Simulation summary

Ga2AlAs3 in Imm2, ε_biax = +4.5% in the (001) plane, all other strains zero
functional: GFN1-xTB (tight binding)
energy relative to the unstrained cell: 32.96 meV/atom
mean in-plane stress, positive in tension: 4.627 GPa

Al3P2As in C222, ε_biax = +2.4% in the (001) plane, all other strains zero
functional: GFN1-xTB (tight binding)
energy relative to the unstrained cell: 11.06 meV/atom
mean in-plane stress, positive in tension: 3.182 GPa